Computed values

formula & space group & system & functional & remark & result \\
\hline
CdHg₄Mg₂Te₇ & Cm & neutral Hg vacancy (site 1 of 4), simulation box of 42 atoms & PBEsol & - & calculated highest occupied to lowest unoccupied eigenvalue gap 0.000 eV \\
MoSe₄Ti & C2/m & - & HSE06+D3(BJ) & doubtful: it includes the strain energy of another functional's geometry & heat of formation -0.85 eV per atom \\
Co₈Ge & I4/mmm & neutral Co vacancy (next to 11 Co and 1 Ge), simulation box of 27 atoms & r2SCAN & - & average nearest-neighbor outward relaxation at the defect site -0.016 angstrom; displacement d_max of the most displaced host atom 0.101 angstrom \\
calcium nitride chloride & P6₃/mmc & neutral Cl-on-N antisite, 32-atom cell, chemical potentials of the pure elements & HSE06 & doubtful: it includes the strain energy of another functional's geometry & defect formation energy 2.02 eV \\